DFT results

Compound; Case; Method; Remark; Result
first intermediate of Zr-O bond cleavage in the ZrO₂ cluster model Zr(OH)₃-OZr(OH)₃ by HF in the presence of H₃O⁺ in aqueous solution; "3 further explicit waters, etchant at 1 mol/L, its parts already together, a path on which the metal first binds the new group; at this point: with the bond whole and a new group other than water on the metal"; ωB97M-V/SMD//B3LYP-D4; -; "WBI of the Zr–O bond to the leaving group 0.90; IAO-derived charge of the zirconium center 1.76 e; IAO charge on the leaving O -0.79 e; Wiberg bond index (WBI) for the new Zr-F bond 0.65"
initially bare WO₃(001) (monoclinic phase), 5.5 O/nm² exchanged, 2 Cl in for every O out; surface area of 1.08 nm² per cell; RPBE//r²SCAN+rVV10; a rebuilt layer, which a real surface needn't reach; vacuum level offset between the modified and unmodified surfaces (modified minus unmodified), referenced to the bulk-like region of the slab 0.22 eV
α-quartz SiO2(10-10) with 7.6 vicinal silanols per nm²; "In atom (in C2H6In; bonded to 2 C, and to 2 O of the surface) of the adsorbed product of the step O-H* + InMe3 → O-InMe2* + CH4, coverage 0.76 per nm²"; r²SCAN ΔSCF on r²SCAN+rVV10 geometries; "its lab check passed, but had no case like this; its calibration, in a metal, may not carry over; the product may have lower forms"; In 3d5/2 BE (vs. E_vac of the adsorbate-free surface, one-point calibration to experiment) 450.61 eV
gas-phase reaction [Sc(SiH3)3]2 → 2 Sc(SiH3)3; -; a collision-limit estimate on ωB97M(2)//PBE0-D3(BJ); not checked against measurements; "maximum possible log10 k∞ at 200 °C, k∞ in s⁻¹ -18.4; maximum possible log10 k∞ at 300 °C, k∞ in s⁻¹ -11.4; maximum possible log10 k∞ at 400 °C, k∞ in s⁻¹ -6.5"